Relaxed structures from a DFT study of interstitial O at the (11-22) twin boundary in WC-type TaN

They can include metastable forms and reference structures, such as a clean host or a free molecule. Learned potentials proposed many of the starting structures, and made any amorphous part.

A periodic cell (104 N, 1 O and 104 Ta atoms), relaxed in r2SCAN with the first 24 atoms held:
209
Lattice="5.0862 8.2328 0 -5.0862 8.2328 0 0 0 28.5734" pbc="T T T"
Ta 1.896 4.995 0.975
N -2.253 6.936 1.042
N 2.833 6.936 1.042
Ta -3.19 9.112 0.975
Ta 1.896 9.111 0.975
N -2.253 11.053 1.042
N 2.833 11.053 1.042
Ta 1.896 13.228 0.975
Ta -0.49 1.99 1.966
Ta -0.49 6.106 1.966
Ta -0.49 10.223 1.966
Ta -0.49 14.339 1.966
Ta 0.49 4.048 26.608
Ta -4.596 8.164 26.608
Ta 0.49 8.165 26.608
Ta 0.49 12.281 26.608
N -2.832 4.878 27.531
N 2.254 4.878 27.531
N -2.832 8.995 27.531
N 2.254 8.995 27.531
Ta -1.896 7.053 27.599
Ta 3.19 7.053 27.599
Ta -1.896 11.17 27.599
Ta 3.19 11.17 27.599
N 0.351 3.988 2.122
N -4.735 8.104 2.123
N 0.351 8.104 2.122
N 0.351 12.221 2.122
N -2.221 5.04 3.003
N 2.865 5.04 3.004
Ta -3.075 7.108 3.027
Ta 2.012 7.107 3.027
N -2.222 9.157 3.004
N 2.865 9.156 3.004
Ta -3.075 11.224 3.027
Ta 2.012 11.223 3.026
N 0.299 6.119 4.05
N 0.299 10.236 4.048
N 0.299 2.003 4.05
Ta -0.529 4.067 4.051
Ta -0.529 8.183 4.051
Ta 4.558 8.183 4.052
Ta -0.529 12.3 4.051
N 0.298 14.353 4.05
Ta -3.085 5.108 5.088
Ta 2.002 5.108 5.09
N -2.244 7.163 5.089
N 2.844 7.161 5.088
Ta -3.085 9.225 5.09
Ta 2.002 9.223 5.088
N -2.245 11.28 5.089
N 2.844 11.278 5.086
Ta -0.556 2.043 6.116
N 0.291 4.101 6.113
Ta -0.557 6.161 6.114
N -4.795 8.217 6.12
N 0.292 8.215 6.112
Ta -0.559 10.275 6.113
N 0.29 12.333 6.111
Ta -0.558 14.392 6.116
N -2.265 5.152 7.141
N 2.822 5.15 7.146
Ta -3.111 7.211 7.149
Ta 1.977 7.204 7.149
N -2.264 9.271 7.15
N 2.827 9.26 7.147
Ta 1.975 11.32 7.138
Ta -3.112 11.327 7.15
N 0.273 2.084 8.177
Ta -0.579 4.143 8.171
N 0.273 6.201 8.167
Ta -0.583 8.257 8.172
Ta 4.507 8.251 8.184
N 0.267 10.306 8.164
Ta -0.574 12.368 8.172
N 0.268 14.432 8.178
Ta -3.143 5.186 9.194
Ta 1.962 5.198 9.22
N 2.808 7.248 9.212
N -2.298 7.267 9.207
Ta -3.122 9.328 9.219
Ta 1.955 9.294 9.202
N -2.286 11.381 9.238
N 2.796 11.372 9.19
N 0.281 12.399 10.129
Ta -0.592 2.139 10.228
N 0.241 4.189 10.244
Ta -0.616 6.242 10.221
N -4.849 8.315 10.232
N 0.237 8.274 10.214
Ta -0.578 10.352 10.259
Ta -0.592 14.425 10.251
Ta 1.844 11.393 11.226
Ta 1.926 3.242 11.328
N -2.411 5.286 11.31
N 2.772 5.296 11.26
Ta -3.176 7.337 11.291
Ta 1.901 7.27 11.295
N -2.302 9.416 11.299
N 2.8 9.381 11.259
N 0.158 6.337 12.129
N 0.327 10.243 12.097
N 0.258 2.234 12.187
N 0.187 14.643 12.224
Ta -0.776 4.2 12.262
Ta -0.572 8.27 12.316
Ta 4.516 8.412 12.276
N 2.835 7.523 13.238
N 2.549 11.573 13.189
Ta -1.485 13.686 13.185
N -2.357 7.477 13.259
Ta 1.818 9.405 13.286
N -2.55 11.588 13.337
Ta -3.254 9.461 13.37
Ta 1.635 13.553 13.359
O -0.074 12.511 13.737
Ta 0.85 4.096 14.337
Ta -1.856 3.32 15.128
N 2.34 5.46 15.158
Ta -1.857 7.347 15.232
N -2.79 5.385 15.313
Ta 3.206 7.417 15.273
N 2.315 9.562 15.301
Ta -1.694 11.387 15.256
N -2.69 9.414 15.362
Ta 0.654 2.1 16.242
N -0.18 4.268 16.271
Ta 0.604 6.329 16.254
Ta 0.627 10.318 16.31
Ta 0.571 14.494 16.275
N -0.256 8.346 16.429
N 4.811 8.346 16.387
N -0.252 12.453 16.412
Ta -1.927 5.241 17.287
Ta 3.157 5.235 17.285
N -2.795 7.283 17.307
N 2.308 7.32 17.297
Ta -1.917 9.332 17.33
Ta 3.172 9.385 17.297
N -2.75 11.399 17.28
N 2.309 11.434 17.301
N -0.244 2.13 18.341
Ta 0.605 4.171 18.309
N -0.237 6.222 18.338
Ta -4.498 8.284 18.336
Ta 0.597 12.404 18.344
N -0.247 14.461 18.337
Ta 0.596 8.285 18.361
N -0.24 10.348 18.363
N -2.799 5.189 19.368
N 2.284 5.185 19.356
Ta -1.959 7.235 19.376
Ta 3.127 7.245 19.366
N -2.803 9.305 19.378
N 2.293 9.313 19.374
Ta -1.959 11.359 19.37
Ta 3.134 11.369 19.365
Ta 0.578 2.08 20.395
N -0.267 4.136 20.39
Ta 0.579 6.189 20.396
N -0.269 8.25 20.409
N 4.815 8.255 20.399
Ta 0.581 10.311 20.406
N -0.273 12.371 20.401
Ta 0.576 14.427 20.399
Ta -1.974 5.145 21.429
Ta 3.111 5.146 21.426
N -2.825 7.204 21.43
N 2.263 7.204 21.427
Ta -1.975 9.262 21.431
Ta 3.113 9.264 21.428
N -2.825 11.321 21.428
N 2.265 11.324 21.43
N -0.29 2.04 22.458
Ta 0.558 4.099 22.458
N -0.29 6.154 22.459
Ta -4.529 8.216 22.459
Ta 0.558 8.214 22.46
N -0.292 10.272 22.462
Ta 0.557 12.333 22.461
N -0.292 14.389 22.459
N -2.843 5.103 23.486
N 2.243 5.102 23.485
Ta -2.002 7.164 23.486
Ta 3.085 7.164 23.485
N -2.844 9.219 23.486
N 2.243 9.219 23.486
Ta -2.002 11.281 23.485
Ta 3.085 11.281 23.485
Ta 0.529 2.008 24.522
N -0.298 4.06 24.524
Ta 0.529 6.124 24.523
N -0.299 8.176 24.525
N 4.787 8.177 24.524
Ta 0.529 10.241 24.523
N -0.299 12.293 24.524
Ta 0.529 14.357 24.523
Ta -2.011 5.048 25.547
Ta 3.075 5.048 25.547
Ta -2.012 9.165 25.547
Ta 3.075 9.165 25.547
N -2.865 7.097 25.57
N 2.221 7.098 25.57
N -2.865 11.214 25.57
N 2.221 11.214 25.57
N -0.351 1.93 26.452
N -0.351 6.046 26.452
N -0.351 10.163 26.452
N -0.351 14.279 26.452

A periodic cell (104 N and 104 Ta atoms), relaxed in r2SCAN with the first 24 atoms held:
208
Lattice="5.0862 8.2328 0 -5.0862 8.2328 0 0 0 28.5734" pbc="T T T"
Ta 1.896 4.995 0.975
N -2.253 6.936 1.042
N 2.833 6.936 1.042
Ta -3.19 9.112 0.975
Ta 1.896 9.111 0.975
N -2.253 11.053 1.042
N 2.833 11.053 1.042
Ta 1.896 13.228 0.975
Ta -0.49 1.99 1.966
Ta -0.49 6.106 1.966
Ta -0.49 10.223 1.966
Ta -0.49 14.339 1.966
Ta 0.49 4.048 26.608
Ta -4.596 8.164 26.608
Ta 0.49 8.165 26.608
Ta 0.49 12.281 26.608
N -2.832 4.878 27.531
N 2.254 4.878 27.531
N -2.832 8.995 27.531
N 2.254 8.995 27.531
Ta -1.896 7.053 27.599
Ta 3.19 7.053 27.599
Ta -1.896 11.17 27.599
Ta 3.19 11.17 27.599
N 0.353 3.99 2.123
N -4.734 8.107 2.124
N 0.353 8.106 2.123
N 0.353 12.223 2.123
N -2.218 5.045 3.005
N 2.868 5.044 3.005
Ta -3.071 7.112 3.028
Ta 2.015 7.111 3.028
N -2.218 9.161 3.005
N 2.869 9.161 3.005
Ta -3.071 11.228 3.028
Ta 2.015 11.228 3.027
N 0.304 10.243 4.05
N 0.303 2.01 4.052
Ta -0.524 4.074 4.053
N 0.304 6.127 4.051
Ta -0.524 8.191 4.052
Ta 4.563 8.191 4.054
Ta -0.524 12.307 4.053
N 0.303 14.36 4.051
Ta -3.078 5.119 5.09
Ta 2.008 5.118 5.092
N -2.237 7.174 5.09
N 2.851 7.172 5.09
Ta -3.078 9.237 5.093
Ta 2.009 9.233 5.091
N -2.238 11.29 5.09
N 2.852 11.288 5.088
Ta -0.547 2.056 6.121
N 0.3 4.114 6.116
Ta -0.549 6.174 6.116
N -4.787 8.232 6.123
N 0.301 8.228 6.114
Ta -0.549 10.288 6.115
N 0.299 12.346 6.112
Ta -0.549 14.406 6.118
N -2.254 5.167 7.142
N 2.832 5.167 7.147
Ta 1.987 11.334 7.143
Ta -3.101 7.229 7.151
Ta 1.989 7.222 7.152
N -2.254 9.288 7.153
N 2.839 9.277 7.153
Ta -3.101 11.343 7.154
N 0.283 2.106 8.189
Ta -0.566 4.16 8.176
N 0.285 6.221 8.167
Ta -0.569 8.277 8.175
Ta 4.521 8.276 8.192
N 0.282 10.322 8.168
Ta -0.561 12.384 8.171
N 0.279 14.453 8.178
Ta -3.13 5.205 9.19
Ta 1.977 5.219 9.218
N -2.285 7.291 9.207
N 2.823 7.272 9.214
Ta 1.973 9.318 9.215
Ta -3.109 9.353 9.228
N -2.267 11.399 9.24
N 2.813 11.39 9.198
N 0.293 12.422 10.121
N 0.261 4.215 10.249
Ta -0.601 6.268 10.216
N -4.829 8.35 10.242
N 0.254 8.298 10.219
Ta -0.578 14.45 10.247
Ta -0.571 2.173 10.255
Ta -0.558 10.376 10.267
N 2.797 5.323 11.237
Ta 1.857 11.431 11.239
Ta 1.967 3.282 11.342
N -2.394 5.303 11.273
Ta 1.923 7.282 11.299
Ta -3.162 7.356 11.288
N -2.273 9.435 11.302
N 2.821 9.405 11.278
N 0.182 6.353 12.126
N 0.339 10.288 12.117
N 0.303 2.305 12.244
N 0.216 14.661 12.206
Ta -0.748 4.263 12.264
Ta -0.555 8.288 12.321
Ta 4.538 8.421 12.306
N 2.883 7.496 13.248
N 2.565 11.633 13.195
Ta -1.392 13.669 13.169
N -2.335 7.459 13.256
Ta 1.84 9.418 13.288
N -2.375 11.622 13.321
Ta -3.193 9.482 13.373
Ta 1.662 13.589 13.373
Ta 0.88 4.048 14.312
Ta -1.868 3.301 15.137
N 2.316 5.426 15.186
Ta -1.86 7.33 15.235
N -2.778 5.365 15.318
Ta 3.198 7.385 15.28
N 2.312 9.534 15.305
Ta -1.749 11.36 15.299
N -2.702 9.373 15.378
Ta 0.639 2.065 16.237
Ta 0.535 14.447 16.235
N -0.194 4.239 16.261
Ta 0.584 6.293 16.252
Ta 0.602 10.295 16.289
N -0.272 8.322 16.43
N 4.791 8.312 16.382
N -0.285 12.425 16.417
Ta -1.944 5.223 17.284
Ta 3.128 5.216 17.295
N -2.816 7.255 17.299
N 2.286 7.298 17.297
Ta -1.932 9.3 17.342
Ta 3.152 9.361 17.295
N -2.78 11.371 17.298
N 2.29 11.41 17.293
N -0.26 2.104 18.336
Ta 0.587 4.144 18.31
N -0.254 6.2 18.335
Ta -4.516 8.255 18.332
Ta 0.578 12.379 18.337
N -0.264 14.434 18.328
Ta 0.58 8.264 18.36
N -0.256 10.325 18.362
N -2.815 5.167 19.362
N 2.268 5.164 19.359
Ta -1.975 7.213 19.375
Ta 3.111 7.225 19.366
N -2.821 9.28 19.38
N 2.277 9.294 19.373
Ta -1.975 11.337 19.375
Ta 3.118 11.348 19.362
Ta 0.563 2.06 20.394
N -0.281 4.117 20.388
Ta 0.565 6.171 20.395
N -0.283 8.231 20.407
N 4.801 8.235 20.395
Ta 0.567 10.293 20.405
N -0.285 12.353 20.398
Ta 0.562 14.407 20.396
Ta -1.986 5.129 21.427
Ta 3.099 5.13 21.426
N -2.837 7.187 21.429
N 2.251 7.188 21.426
Ta -1.987 9.245 21.431
Ta 3.101 9.249 21.427
N -2.837 11.305 21.428
N 2.253 11.308 21.427
N -0.301 2.027 22.456
Ta 0.548 4.086 22.457
N -0.301 6.141 22.457
Ta -4.539 8.203 22.458
Ta 0.548 8.201 22.46
N -0.301 10.259 22.461
Ta 0.548 12.32 22.459
N -0.302 14.375 22.457
N -2.851 5.092 23.485
N 2.235 5.092 23.484
Ta -2.01 7.153 23.485
Ta 3.077 7.154 23.484
N -2.852 9.209 23.485
N 2.236 9.209 23.485
Ta -2.01 11.271 23.485
Ta 3.077 11.271 23.484
Ta 0.523 2.001 24.521
N -0.304 4.053 24.523
Ta 0.524 6.117 24.522
N -0.304 8.169 24.524
N 4.782 8.169 24.523
Ta 0.524 10.234 24.522
N -0.304 12.286 24.523
Ta 0.523 14.35 24.522
Ta -2.015 5.044 25.546
Ta 3.071 5.044 25.546
Ta -2.015 9.16 25.546
Ta 3.071 9.16 25.546
N -2.869 7.093 25.57
N 2.217 7.093 25.57
N -2.869 11.21 25.569
N 2.217 11.21 25.57
N -0.353 1.927 26.451
N -0.353 6.043 26.452
N -0.354 10.16 26.452
N -0.353 14.276 26.452

A periodic cell (104 N, 1 O and 104 Ta atoms), relaxed in r2SCAN with the first 24 atoms held:
209
Lattice="5.0862 8.2328 0 -5.0862 8.2328 0 0 0 28.5734" pbc="T T T"
Ta 1.896 4.995 0.975
N -2.253 6.936 1.042
N 2.833 6.936 1.042
Ta -3.19 9.112 0.975
Ta 1.896 9.111 0.975
N -2.253 11.053 1.042
N 2.833 11.053 1.042
Ta 1.896 13.228 0.975
Ta -0.49 1.99 1.966
Ta -0.49 6.106 1.966
Ta -0.49 10.223 1.966
Ta -0.49 14.339 1.966
Ta 0.49 4.048 26.608
Ta -4.596 8.164 26.608
Ta 0.49 8.165 26.608
Ta 0.49 12.281 26.608
N -2.832 4.878 27.531
N 2.254 4.878 27.531
N -2.832 8.995 27.531
N 2.254 8.995 27.531
Ta -1.896 7.053 27.599
Ta 3.19 7.053 27.599
Ta -1.896 11.17 27.599
Ta 3.19 11.17 27.599
N 0.358 3.989 2.121
N -4.728 8.105 2.12
N 0.358 8.105 2.121
N 0.358 12.222 2.121
N -2.209 5.044 3.003
N 2.877 5.044 3.003
Ta -3.064 7.111 3.025
Ta 2.023 7.112 3.026
N -2.209 9.161 3.003
N 2.877 9.161 3.003
Ta -3.064 11.228 3.025
Ta 2.022 11.228 3.026
N 0.317 2.009 4.049
Ta -0.51 4.073 4.049
N 0.317 6.125 4.049
Ta -0.51 8.189 4.05
Ta 4.576 8.19 4.049
N 0.317 10.241 4.049
Ta -0.51 12.306 4.049
N 0.317 14.357 4.048
Ta -3.058 5.116 5.085
Ta 2.027 5.117 5.085
N -2.216 7.17 5.085
N 2.869 7.171 5.085
Ta -3.059 9.233 5.084
Ta 2.027 9.233 5.085
N -2.217 11.287 5.085
N 2.869 11.287 5.086
Ta -0.525 2.055 6.11
N 0.324 4.111 6.112
Ta -0.524 6.17 6.112
N -4.761 8.227 6.109
N 0.324 8.226 6.113
Ta -0.524 10.287 6.111
N 0.325 12.343 6.11
Ta -0.524 14.404 6.109
N -2.221 5.161 7.141
N 2.863 5.162 7.14
Ta -3.07 7.22 7.138
Ta 2.015 7.221 7.14
N -2.221 9.279 7.14
N 2.863 9.281 7.142
Ta -3.072 11.337 7.138
Ta 2.015 11.336 7.141
N 0.315 2.099 8.169
Ta -0.531 4.153 8.172
N 0.319 6.213 8.173
Ta -0.53 8.271 8.172
Ta 4.554 8.273 8.165
N 0.317 10.332 8.172
Ta -0.53 12.388 8.166
N 0.32 14.448 8.163
Ta -3.071 5.204 9.197
Ta 2.014 5.207 9.196
N -2.226 7.269 9.193
N 2.854 7.273 9.194
Ta -3.074 9.324 9.192
Ta 2.013 9.328 9.202
N -2.233 11.384 9.197
N 2.855 11.386 9.206
Ta -0.533 2.134 10.234
N 0.3 4.193 10.238
Ta -0.529 6.247 10.236
N -4.787 8.317 10.218
N 0.298 8.315 10.238
Ta -0.539 10.366 10.231
N 0.311 12.441 10.213
Ta -0.531 14.494 10.21
Ta -3.082 7.317 11.239
Ta -3.101 11.437 11.236
N -2.236 5.275 11.293
N 2.845 5.266 11.304
Ta 1.996 7.326 11.257
N -2.237 9.393 11.28
N 2.847 9.399 11.285
Ta 1.985 11.455 11.275
N 0.341 14.598 12.118
N 0.339 2.213 12.171
N 0.326 6.329 12.179
N 0.312 10.474 12.187
Ta -0.53 4.197 12.328
Ta -0.53 8.339 12.32
Ta 4.558 8.334 12.308
Ta -0.528 12.476 12.291
N -2.276 7.446 13.235
N 2.814 7.47 13.242
O -2.344 11.612 13.242
Ta 1.824 5.372 13.311
Ta -3.206 9.365 13.31
Ta 1.881 9.424 13.32
N 2.777 11.625 13.265
Ta -3.33 5.393 13.373
N -0.182 13.063 14.151
Ta -1.698 11.525 15.243
Ta -1.883 3.231 15.257
N 2.292 5.388 15.329
Ta -1.863 7.32 15.265
Ta 3.176 7.381 15.266
N 2.271 9.496 15.34
N -2.8 9.588 15.297
N -2.733 5.342 15.364
Ta 0.521 14.351 16.188
Ta 0.525 2.112 16.253
Ta 0.539 6.207 16.258
Ta 0.541 10.317 16.307
N -0.321 4.212 16.417
N -0.331 8.338 16.413
N 4.755 8.337 16.386
N -0.318 12.397 16.545
Ta -1.991 5.214 17.329
Ta 3.09 5.219 17.324
N -2.859 7.281 17.256
N 2.23 7.289 17.294
Ta 3.097 9.335 17.321
Ta -2.002 9.355 17.297
N -2.833 11.406 17.28
N 2.242 11.395 17.321
N -0.292 2.088 18.338
Ta 0.534 4.144 18.347
N -0.303 6.208 18.349
Ta -4.553 8.251 18.317
N -0.301 14.442 18.338
Ta 0.525 8.256 18.35
N -0.303 10.315 18.37
Ta 0.544 12.374 18.393
N -2.849 5.175 19.386
N 2.23 5.169 19.381
Ta -2.015 7.226 19.374
Ta 3.075 7.222 19.377
N -2.858 9.283 19.368
N 2.232 9.28 19.385
Ta -2.017 11.335 19.384
Ta 3.08 11.335 19.389
Ta 0.533 2.052 20.401
N -0.315 4.116 20.408
Ta 0.53 6.173 20.407
N -0.319 8.231 20.408
N 4.771 8.234 20.398
Ta 0.531 10.285 20.416
N -0.32 12.351 20.418
Ta 0.531 14.414 20.407
Ta -2.014 5.131 21.437
Ta 3.071 5.13 21.437
N -2.864 7.19 21.434
N 2.223 7.187 21.435
Ta -2.017 9.245 21.434
Ta 3.073 9.244 21.436
N -2.865 11.302 21.435
N 2.224 11.304 21.44
N -0.323 2.024 22.463
Ta 0.525 4.084 22.465
N -0.324 6.141 22.465
Ta -4.562 8.202 22.464
Ta 0.524 8.2 22.467
N -0.325 10.257 22.468
Ta 0.524 12.319 22.468
N -0.325 14.375 22.465
N -2.869 5.092 23.491
N 2.217 5.091 23.49
Ta -2.028 7.154 23.49
Ta 3.059 7.154 23.491
N -2.869 9.208 23.489
N 2.217 9.207 23.491
Ta -2.028 11.269 23.491
Ta 3.059 11.27 23.491
Ta 0.511 2 24.525
N -0.317 4.052 24.527
Ta 0.511 6.116 24.526
N -0.317 8.168 24.527
N 4.769 8.169 24.526
Ta 0.511 10.233 24.526
N -0.317 12.285 24.527
Ta 0.511 14.35 24.526
Ta -2.022 5.044 25.549
Ta 3.064 5.044 25.549
Ta -2.022 9.16 25.549
Ta 3.064 9.16 25.549
N -2.877 7.094 25.572
N 2.209 7.093 25.573
N -2.877 11.21 25.572
N 2.209 11.21 25.573
N -0.358 1.926 26.454
N -0.358 6.042 26.454
N -0.358 10.159 26.455
N -0.358 14.275 26.454

A slab (104 N, 1 O and 104 Ta atoms), relaxed in r2SCAN with the first 24 atoms held:
209
Lattice="5.0862 8.2328 0 -5.0862 8.2328 0 0 0 39.57" pbc="T T F"
Ta 0.494 4.052 17.817
Ta -4.592 8.169 17.817
Ta 0.494 8.169 17.817
Ta 0.494 12.285 17.817
N -2.828 4.882 18.742
N 2.258 4.882 18.742
N -2.828 8.999 18.742
N 2.258 8.998 18.742
Ta -1.891 7.058 18.809
Ta 3.195 7.058 18.809
Ta -1.891 11.175 18.809
Ta 3.195 11.174 18.809
Ta 1.895 5 20.758
N -2.254 6.94 20.825
N 2.832 6.94 20.825
Ta -3.191 9.116 20.758
Ta 1.895 9.116 20.758
N -2.254 11.057 20.825
N 2.832 11.057 20.825
Ta 1.895 13.233 20.758
Ta -0.491 1.994 21.75
Ta -0.491 6.11 21.75
Ta -0.491 10.227 21.75
Ta -0.491 14.343 21.75
N -2.824 5.482 6.502
N 2.262 5.482 6.502
Ta -1.985 7.275 6.524
Ta 3.101 7.275 6.524
N -2.824 9.599 6.502
N 2.262 9.599 6.502
Ta -1.985 11.391 6.524
Ta 3.101 11.391 6.524
Ta 0.474 2.142 7.467
Ta 0.474 6.258 7.467
Ta 0.474 10.374 7.467
Ta 0.474 14.491 7.467
N -0.374 4.224 7.602
N -0.374 8.34 7.602
N 4.712 8.34 7.602
N -0.374 12.457 7.602
Ta -2.036 5.251 8.522
Ta 3.05 5.251 8.522
N -2.864 7.316 8.51
N 2.222 7.316 8.51
Ta -2.036 9.367 8.522
Ta 3.05 9.367 8.522
N -2.864 11.432 8.51
N 2.222 11.432 8.51
N -0.323 2.122 9.543
Ta 0.505 4.173 9.544
N -0.323 6.238 9.543
Ta -4.582 8.29 9.544
Ta 0.505 8.29 9.544
N -0.323 10.354 9.543
Ta 0.505 12.406 9.544
N -0.323 14.471 9.543
N -2.875 5.197 10.588
N 2.211 5.197 10.588
Ta -2.035 7.247 10.588
Ta 3.051 7.247 10.588
N -2.875 9.313 10.588
N 2.211 9.313 10.588
Ta -2.035 11.363 10.588
Ta 3.051 11.363 10.588
Ta 0.513 2.082 11.607
N -0.337 4.143 11.61
Ta 0.513 6.199 11.607
N -0.337 8.26 11.61
N 4.749 8.26 11.61
Ta 0.513 10.315 11.607
N -0.337 12.376 11.61
Ta 0.513 14.431 11.607
Ta -2.03 5.151 12.64
Ta 3.056 5.151 12.64
N -2.88 7.209 12.643
N 2.206 7.209 12.643
Ta -2.03 9.267 12.64
Ta 3.056 9.267 12.64
N -2.88 11.325 12.643
N 2.206 11.325 12.643
N -0.336 2.043 13.67
Ta 0.512 4.104 13.669
N -0.336 6.159 13.67
Ta -4.575 8.22 13.669
Ta 0.512 8.22 13.669
N -0.336 10.276 13.67
Ta 0.512 12.337 13.669
N -0.336 14.392 13.67
N -2.878 5.107 14.697
N 2.208 5.107 14.697
Ta -2.036 7.169 14.697
Ta 3.05 7.169 14.697
N -2.878 9.223 14.697
N 2.208 9.223 14.697
Ta -2.036 11.286 14.697
Ta 3.05 11.286 14.697
Ta 0.505 2.012 15.731
N -0.322 4.064 15.734
Ta 0.505 6.129 15.731
N -0.322 8.18 15.734
N 4.764 8.181 15.734
Ta 0.505 10.245 15.731
N -0.322 12.297 15.734
Ta 0.505 14.362 15.731
Ta -2.024 5.053 16.756
Ta 3.062 5.053 16.756
N -2.879 7.103 16.781
N 2.207 7.103 16.781
Ta -2.024 9.17 16.756
Ta 3.062 9.17 16.756
N -2.879 11.219 16.78
N 2.207 11.219 16.781
N -0.357 1.932 17.662
N -0.357 6.049 17.662
N -0.357 10.165 17.662
N -0.357 14.282 17.662
N 0.361 3.99 21.905
N -4.725 8.107 21.905
N 0.361 8.107 21.905
N 0.361 12.223 21.905
N -2.204 5.045 22.786
N 2.882 5.045 22.787
Ta -3.059 7.112 22.811
Ta 2.027 7.112 22.811
N -2.204 9.161 22.786
N 2.882 9.161 22.786
Ta -3.059 11.228 22.811
Ta 2.027 11.228 22.811
N 0.325 2.006 23.833
Ta -0.502 4.07 23.836
N 0.325 6.122 23.833
Ta -0.502 8.187 23.836
Ta 4.584 8.187 23.836
N 0.325 10.239 23.833
Ta -0.502 12.304 23.836
N 0.325 14.355 23.833
Ta -3.047 5.111 24.87
Ta 2.039 5.111 24.871
N -2.205 7.165 24.87
N 2.881 7.165 24.869
Ta -3.048 9.228 24.871
Ta 2.039 9.228 24.87
N -2.206 11.282 24.871
N 2.881 11.282 24.869
Ta -0.508 2.046 25.899
N 0.339 4.102 25.898
Ta -0.509 6.162 25.898
N -4.747 8.218 25.898
N 0.339 8.218 25.896
Ta -0.51 10.279 25.897
N 0.339 12.335 25.895
Ta -0.509 14.396 25.898
N -2.203 5.151 26.923
N 2.882 5.152 26.925
Ta -3.053 7.21 26.928
Ta 2.034 7.209 26.925
N -2.204 9.268 26.925
N 2.884 9.267 26.923
Ta -3.054 11.326 26.929
Ta 2.034 11.325 26.925
N 0.339 2.086 27.961
Ta -0.509 4.14 27.962
N 0.34 6.201 27.955
Ta -0.512 8.256 27.959
Ta 4.578 8.26 27.961
N 0.338 10.316 27.953
Ta -0.51 12.373 27.957
N 0.341 14.434 27.956
Ta -3.047 5.185 28.977
Ta 2.039 5.193 28.985
N -2.208 7.253 28.982
N 2.881 7.258 28.975
Ta -3.051 9.308 28.987
Ta 2.037 9.304 28.977
N -2.213 11.372 28.985
N 2.883 11.366 28.978
Ta -0.503 2.12 30.035
N 0.326 4.181 30.029
Ta -0.502 6.227 30.02
N -4.759 8.3 30.032
N 0.325 8.295 30.015
Ta -0.51 10.346 30.014
N 0.327 12.412 30.011
Ta -0.499 14.464 30.016
N 2.889 5.275 31.04
Ta -3.046 7.302 31.048
Ta 2.042 7.305 31.032
Ta 2.033 11.414 31.04
N -2.212 5.236 31.067
N -2.229 9.381 31.062
N 2.869 9.366 31.061
Ta -3.053 11.451 31.06
N 0.372 2.178 31.986
N 0.375 6.314 31.951
N 0.368 10.392 31.955
N 0.379 14.5 31.965
Ta -0.473 8.32 32.09
Ta 4.616 8.307 32.105
Ta -0.48 12.411 32.076
Ta -0.508 4.203 32.156
Ta -3.125 5.187 33.043
Ta -3.094 9.322 33.046
Ta 1.99 9.325 33.038
N -2.204 11.73 33.042
Ta 1.885 5.283 33.118
N -2.258 7.54 33.063
N 2.807 7.509 33.072
N 2.76 11.607 33.061
O 0.386 4.566 33.969
